Computed values

## wurtzite AlN (P63mc), vacancy of Al next to a vacancy of N, charge -1, spin 1/2, about Cs symmetry, nucleus: Al with 3 N at 1.82 to 1.84 Å, 3.37 Å from the atom with the most spin
HSE06 results
quadrupole coupling eQVzz/h of ²⁷Al: 25.8 MHz
field-gradient asymmetry η: 0.14
net spin on the atom (in its Voronoi cell): 0.177 electrons
net s spin on the atom (in its PAW sphere): 0.003 electrons
net p spin on the atom (in its PAW sphere): 0.022 electrons
net d spin on the atom (in its PAW sphere): 0.007 electrons

## α-Al2O3, vacancy–H complex (v_{Al}–H_{i}), charge -1, spin 1/2, about C1 symmetry, nucleus: Al with 6 O at 1.75 to 2.08 Å, 1.94 Å from the atom with the most spin
DD-PBE0 on HSE06 geometries results
quadrupole coupling eQVzz/h of ²⁷Al: -5.91 MHz
net spin on the atom (in its Voronoi cell): -0.006 electrons